Calculated properties

[r2SCAN+rVV10] Ag2MgSnTe4 (space group I-42m): magnetic moment = 0.0 Bohr magnetons per atom
[r2SCAN+rVV10] LiGa4As3Se2 (space group I-4m2, no. 119): volume = 23 Å³/atom
[DFT (r2SCAN)] Na2Mg5HfTa4Ru4 (space group P4mm, no. 99): modulus of rigidity = 37 GPa, E-modulus = 92 GPa
[r2SCAN+rVV10] Tb5Ag2Sb (space group Fmmm, no. 69), (151) face: surface formation energy = 1.2 J m⁻²
[DFT (r2SCAN)] Sc2Nb2N5H (space group C2), (103) surface: work function φ = 3.1 eV
[r2SCAN+rVV10] orthorhombic antiperovskite Ca3AsN, (100) face: surface formation energy = 1.0 J m⁻²
[DFT (r2SCAN)] Ti4N5 (space group I4/m, no. 87): relative area of the {001} form in the equilibrium morphology = 28 %
[DFT (r2SCAN)] WCoB (space group Pnma), (101) surface, no spin: work function φ = 4.9 eV
[DFT (r2SCAN)] CaNi9Al9 (space group R3m, no. 160): volume = 13 Å³/atom
[DFT (r2SCAN)] TiCo2Ni (space group P4/mmm), (212) surface: work function φ = 4.3 eV
[DFT (r2SCAN)] CaCoSi2 (space group Pbcm, no. 57): formation energy from the elements = -0.5 eV/atom
[DFT (r2SCAN)] ZrCoSi (space group Pnma), (112) surface: surface formation energy = 2.2 J m⁻²